- aqueous cleavage of the Si-O bond of SiF3-OAl(OH)3⁻ (a cluster model of a silicate of Al) by water (helped by H3PO4), 3 further explicit waters, etchant at 1 mol/L, associative path: r2SCAN-D4/SMD//B3LYP-D4 (remark: this method missed its lab check; the change with temperature is unreliable; the vibrations don't confirm a saddle; the metal has fewer neighbors than in many solids, so may react far more easily than its film; the metal may hold too few waters; forms with a further bridge, which can be much lower, were left out) decadic logarithm of the Eyring–Polanyi rate per bond in s⁻¹ at 80 °C with etchant at 1 mol dm⁻³ 6.6, decadic logarithm of the Eyring–Polanyi rate per bond in s⁻¹ at 160 °C with etchant at 1 mol dm⁻³ 5.6
- aqueous-phase Ge-O bond scission by HF in the SiGe oxide model cluster Ge(OH)<sub>3</sub>-OSiH<sub>3</sub>, 2 further explicit waters, etchant at 1 mol/L, associative path: LC-ωPBE-D3(BJ)/SMD//B3LYP-D4 (remark: this method missed its lab check; the change with temperature is unreliable) decadic logarithm of the Eyring–Polanyi rate per bond in s⁻¹ at 80 °C with etchant at 1 mol dm⁻³ 5.1
- the aqueous cleavage of the Ga-N bond of GaCl2(H2O)-NHGa(OH)2(H2O) (a cluster model of GaN) by HF with H3O⁺, 3 further explicit waters, etchant at 1 mol/L, its parts already together, a path on which the metal first binds the new group: LC-ωPBE-D3(BJ)/SMD//B3LYP-D4 (remark: this method missed its lab check; the change with temperature is unreliable; the metal has fewer neighbors than in many solids, so may react far more easily than its film; the metal may hold too few waters; ωB97M-V's barriers on metals are below measured ones; forms with a further bridge, which can be much lower, were left out) log10 k (Eyring, per bond, k in s⁻¹, 80 °C, 1 M preassociated etchant) 2.4
- water-induced Si–O bond scission in aqueous Si(OH)<sub>3</sub>-OSi(OH)<sub>3</sub> (a molecular model of SiO<sub>2</sub>), 6 further explicit waters, in pure water, associative path: r2SCAN-D4/SMD//B3LYP-D4 (remark: this method missed its lab check; the change with temperature is unreliable) decadic logarithm of the Eyring–Polanyi rate per bond in s⁻¹ at 80 °C in neat water 1.9, decadic logarithm of the Eyring–Polanyi rate per bond in s⁻¹ at 160 °C in neat water 2.9
- aqueous cleavage of the Si-O bond of Si(OH)3-OH by acetic acid, 3 further explicit waters, etchant at 1 mol/L, associative path: ωB97M-V/C-PCM//B3LYP-D4 (remark: this method missed its lab check; the change with temperature is unreliable; rough, as its top isn't a saddle) decadic logarithm of the Eyring–Polanyi rate per bond in s⁻¹ at 80 °C with etchant at 1 mol dm⁻³ 0.0
- Si(SiH<sub>3</sub>)<sub>3</sub>-H + HF (Si-H cleavage in water, Si cluster model), 4 further explicit waters, etchant at 1 mol/L, associative path: PBE0-D3(BJ)/SMD//B3LYP-D4 (remark: this method missed its lab check; the change with temperature is unreliable) decadic logarithm of the Eyring–Polanyi rate per bond in s⁻¹ at 80 °C with etchant at 1 mol dm⁻³ -1.8
- hydrolytic cleavage by H<sub>3</sub>O⁺(aq) of the Si–O bond in Si(OH)<sub>3</sub>-OSi(NH<sub>2</sub>)<sub>3</sub> (a molecular model of SiO_xN_y), 3 further explicit waters, etchant at 1 mol/L, associative path: ωB97M-V/C-PCM//B3LYP-D4 (remark: this method missed its lab check; the change with temperature is unreliable) decadic logarithm of the Eyring–Polanyi rate per bond in s⁻¹ at 80 °C with etchant at 1 mol dm⁻³ -2.4, decadic logarithm of the Eyring–Polanyi rate per bond in s⁻¹ at 160 °C with etchant at 1 mol dm⁻³ 0.6
- the aqueous cleavage of the Si-Si bond of SiH2(SiH3)-SiH3 (a cluster model of silicon) by OH⁻, 4 further explicit waters, etchant at 1 mol/L, associative path: DLPNO-CCSD(T)/CBS//B3LYP-D4 plus ωB97M-V/SMD solvation (remark: this method missed its lab check; the change with temperature is unreliable) decadic logarithm of the Eyring–Polanyi rate per bond in s⁻¹ at 80 °C with etchant at 1 mol dm⁻³ 2.8
- oxidation of the Ge–Si bond in Ge(SiH<sub>3</sub>)<sub>2</sub>(OH)-SiH<sub>3</sub> (a cluster model of SiGe) by aqueous H<sub>2</sub>O<sub>2</sub> in the presence of F⁻, 3 further explicit waters, etchant at 1 mol/L, its parts already together, multistep oxidation: r2SCAN-D4/SMD//B3LYP-D4 (remark: this method missed its lab check; the change with temperature is unreliable; ωB97M-V's barriers for Ge and SiGe are far above those from measured etch rates) log10 k (Eyring, per bond, k in s⁻¹, 80 °C, 1 M preassociated etchant) 3.1
- Hf–N bond-breaking reaction of HfF<sub>3</sub>-NHHf(OH)<sub>3</sub> (a cluster representing an oxidized hafnium nitride surface) with F⁻ in water, 3 further explicit waters, etchant at 1 mol/L, a path on which the metal first binds the new group: r2SCAN-D4/SMD//B3LYP-D4 (remark: this method missed its lab check; the change with temperature is unreliable; the metal has fewer neighbors than in many solids, so may react far more easily than its film; the metal may hold too few waters; ωB97M-V's barriers on metals are below measured ones; forms with a further bridge, which can be much lower, were left out) decadic logarithm of the Eyring–Polanyi rate per bond in s⁻¹ at 80 °C with etchant at 1 mol dm⁻³ -0.4
- the aqueous cleavage of the Si-H bond of SiH2(SiH3)-H (a cluster model of silicon) by NH2O⁻, 3 further explicit waters, etchant at 1 mol/L, associative path: PBE0-D3(BJ)/SMD//B3LYP-D4 (remark: this method missed its lab check; the change with temperature is unreliable) decadic logarithm of the Eyring–Polanyi rate per bond in s⁻¹ at 80 °C with etchant at 1 mol dm⁻³ 1.8
- the aqueous cleavage of the In-O bond of In(OH)2(H2O)-OZn(OH)(H2O)2 (a cluster model of an oxide of In, Ga, Zn or Sn, such as IGZO or ITO) by F⁻, 3 further explicit waters, etchant at 1 mol/L, a path on which the metal first binds the new group: ωB97M-V/SMD//B3LYP-D4 (remark: this method missed its lab check; the metal has fewer neighbors than in many solids, so may react far more easily than its film; the metal may hold too few waters; ωB97M-V's barriers on metals are below measured ones; forms with a further bridge, which can be much lower, were left out) decadic logarithm of the Eyring–Polanyi rate per bond in s⁻¹ at 25 °C with etchant at 1 mol dm⁻³ 6.6
- Zn(OH)(H<sub>2</sub>O)<sub>2</sub>-SeH + Br<sub>2</sub> reaction in water (Zn–Se bond oxidation, cluster model of ZnSe), 3 further explicit waters, etchant at 1 mol/L, multistep oxidation: r2SCAN-D4/SMD//B3LYP-D4 (remark: this method missed its lab check; the change with temperature is unreliable; the metal has fewer neighbors than in many solids, so may react far more easily than its film; the metal may hold too few waters; ωB97M-V's barriers on metals are below measured ones) decadic logarithm of the Eyring–Polanyi rate per bond in s⁻¹ at 80 °C with etchant at 1 mol dm⁻³ 9.2
- GeH<sub>2</sub>(GeH<sub>3</sub>)-GeH<sub>3</sub> + H<sub>2</sub>O<sub>2</sub> reaction in water (Ge–Ge bond oxidation, Ge cluster model), 3 further explicit waters, etchant at 1 mol/L, one-step oxidation: DLPNO-CCSD(T)/CBS//B3LYP-D4 plus ωB97M-V/SMD solvation (remark: this method missed its lab check; the change with temperature is unreliable; another saddle is lower in this method; ωB97M-V's barriers for Ge and SiGe are far above those from measured etch rates) decadic logarithm of the Eyring–Polanyi rate per bond in s⁻¹ at 80 °C with etchant at 1 mol dm⁻³ -16.4
- aqueous cleavage of the Si-N bond of Si(SiH3)3-NHSiH3 (a cluster model of silicon-rich nitride) by acid hydrolysis with H3O⁺, 3 further explicit waters, etchant at 1 mol/L, associative path: LC-ωPBE-D3(BJ)/SMD//B3LYP-D4 (remark: this method missed its lab check; the change with temperature is unreliable; rough, as its top isn't a saddle; ωB97M-V's Si-N barriers are far below those from measured etch rates) decadic logarithm of the Eyring–Polanyi rate per bond in s⁻¹ at 80 °C with etchant at 1 mol dm⁻³ 5.9, decadic logarithm of the Eyring–Polanyi rate per bond in s⁻¹ at 160 °C with etchant at 1 mol dm⁻³ 5.7
- NH<sub>3</sub>-aided attack of water that breaks the Ge–Ge bond of the Ge cluster model GeH<sub>2</sub>(OH)-GeH<sub>3</sub> in the aqueous phase, 3 further explicit waters, etchant at 1 mol/L, associative path: LC-ωPBE-D3(BJ)/SMD//B3LYP-D4 (remark: this method missed its lab check; the change with temperature is unreliable; ωB97M-V's barriers for Ge and SiGe are far above those from measured etch rates) decadic logarithm of the Eyring–Polanyi rate per bond in s⁻¹ at 80 °C with etchant at 1 mol dm⁻³ -6.4
- the aqueous cleavage of the Si-Si bond of SiF-Si at a corner of a ten-atom cage cut from silicon and capped with H, as on a (111) face (a cluster model of silicon) by acid hydrolysis with H3O⁺, 3 further explicit waters, etchant at 1 mol/L, associative path: r2SCAN-D4/SMD//B3LYP-D4 (remark: this method missed its lab check; the change with temperature is unreliable; rough, as its top isn't a saddle; a lower path may exist; probably too high, as the hydronium must stay beside the bond) decadic logarithm of the Eyring–Polanyi rate per bond in s⁻¹ at 80 °C with etchant at 1 mol dm⁻³ -12.9, decadic logarithm of the Eyring–Polanyi rate per bond in s⁻¹ at 160 °C with etchant at 1 mol dm⁻³ -10.1
- the aqueous cleavage of the Sn-O bond of Sn(CH3)(OH)2-OSn(OH)2CH3 (a cluster model of a tin-oxo resist) by HBr, 3 further explicit waters, etchant at 1 mol/L, its parts already together, a path on which the metal first binds the new group: PBE0-D3(BJ)/SMD//B3LYP-D4 (remark: this method missed its lab check; the change with temperature is unreliable; the metal has fewer neighbors than in many solids, so may react far more easily than its film; the metal may hold too few waters; ωB97M-V's barriers on metals are below measured ones; forms with a further bridge, which can be much lower, were left out) log10 k (Eyring, per bond, k in s⁻¹, 80 °C, 1 M preassociated etchant) 9.0
- the aqueous cleavage of the Si-N bond of SiF3-NHSiH3 (a cluster model of silicon nitride) by acid hydrolysis with H3O⁺, 1 further explicit water, etchant at 1 mol/L, associative path: LC-ωPBE-D3(BJ)/SMD//B3LYP-D4 (remark: this method missed its lab check; the change with temperature is unreliable; with so few waters the barrier may be far off; ωB97M-V's Si-N barriers are far below those from measured etch rates) decadic logarithm of the Eyring–Polanyi rate per bond in s⁻¹ at 80 °C with etchant at 1 mol dm⁻³ 3.4, decadic logarithm of the Eyring–Polanyi rate per bond in s⁻¹ at 160 °C with etchant at 1 mol dm⁻³ 4.1
- the aqueous cleavage of the Si-O bond of Si(OH)3-OGa(OH)2(H2O) (a cluster model of a silicate of Ga) by H3PO4, 3 further explicit waters, etchant at 1 mol/L, associative path: ωB97M-V/C-PCM//B3LYP-D4 (remark: this method missed its lab check; the change with temperature is unreliable; the metal has fewer neighbors than in many solids, so may react far more easily than its film; the metal may hold too few waters; forms with a further bridge, which can be much lower, were left out) decadic logarithm of the Eyring–Polanyi rate per bond in s⁻¹ at 80 °C with etchant at 1 mol dm⁻³ 2.5, decadic logarithm of the Eyring–Polanyi rate per bond in s⁻¹ at 160 °C with etchant at 1 mol dm⁻³ 3.3
- aqueous cleavage of the Si-Si bond of SiH(OH)-SiH2 in the ring SiH(OH)(SiH2)5 (a cluster model of amorphous silicon) by water, 3 further explicit waters, in pure water, direct path with no adduct: ωB97M-V/C-PCM//B3LYP-D4 (remark: this method missed its lab check; the change with temperature is unreliable) decadic logarithm of the Eyring–Polanyi rate per bond in s⁻¹ at 80 °C in neat water -3.6, decadic logarithm of the Eyring–Polanyi rate per bond in s⁻¹ at 160 °C in neat water -2.3
- GeH<sub>2</sub>(OH)-SiH<sub>3</sub> + H<sub>2</sub>SO<sub>5</sub> reaction in water (Ge–Si bond oxidation, cluster model of SiGe), 3 further explicit waters, etchant at 1 mol/L, its parts already together, multistep oxidation: r2SCAN-D4/SMD//B3LYP-D4 (remark: this method missed its lab check; the change with temperature is unreliable; ωB97M-V's barriers for Ge and SiGe are far above those from measured etch rates) log10 k (Eyring, per bond, k in s⁻¹, 80 °C, 1 M preassociated etchant) 1.4, log10 k (Eyring, per bond, k in s⁻¹, 130 °C, 1 M preassociated etchant) 1.6
- aqueous cleavage of the Ge-H bond of Ge(GeH3)3-H (a cluster model of germanium) by F⁻ with NH4⁺, 3 further explicit waters, etchant at 1 mol/L, its parts already together, direct path with no adduct: r2SCAN-D4/SMD//B3LYP-D4 (remark: this method missed its lab check; the change with temperature is unreliable; ωB97M-V's barriers for Ge and SiGe are far above those from measured etch rates) log10 k (Eyring, per bond, k in s⁻¹, 80 °C, 1 M preassociated etchant) -8.4
- the aqueous cleavage of the Y-O bond of Y(OH)2(H2O)-OY(OH)2(H2O) (a cluster model of Y2O3) by HF with H3O⁺, 3 further explicit waters, etchant at 1 mol/L, its parts already together, a path on which the metal first binds the new group: r2SCAN-D4/SMD//B3LYP-D4 (remark: this method missed its lab check; the change with temperature is unreliable; the metal has fewer neighbors than in many solids, so may react far more easily than its film; the metal may hold too few waters; ωB97M-V's barriers on metals are below measured ones; forms with a further bridge, which can be much lower, were left out) log10 k (Eyring, per bond, k in s⁻¹, 80 °C, 1 M preassociated etchant) 7.2